DFT results

Calculations on a Zr atom (in C9H17N2Zr; bonded to 2 N and 5 C, and to Ge of the surface) of the adsorbed product of the step Ge-H* + ZrCp(NMe2)3 → Ge-Zr(C5H5)(NMe2)2* + HNMe2 on Ge(100)-(2×1), with one H on each dimer atom (coverage 0.78 per nm²) with r²SCAN+rVV10 (remark: the product may have lower forms) yield a Zr-N bond length (min) of 2.01 angstrom, a largest bond length d(Zr–N) of 2.04 angstrom, a Zr-C bond length (min) of 2.49 angstrom, a largest bond length d(Zr–C) of 2.57 angstrom, a r(Zr_ads–Ge_surf) of 2.86 angstrom and a height z (z = 0 at the top heavy atom of the adsorbate-free surface) of 2.9 angstrom.
With r²SCAN+rVV10, we obtain for a Zr atom (in a molecule with no bond to the surface; bonded to 3 N and 5 C) of intact adsorbed ZrCp(NMe2)3 on hydroxylated α-Al2O3(0001), with 15.3 bridging OH per nm² (coverage 0.73 per nm²) a Zr-N bond length (min) of 2.07 angstrom, a largest bond length d(Zr–N) of 2.11 angstrom, a Zr-C bond length (min) of 2.52 angstrom, a largest bond length d(Zr–C) of 2.56 angstrom and a height z (z = 0 at the top heavy atom of the adsorbate-free surface) of 3.8 angstrom.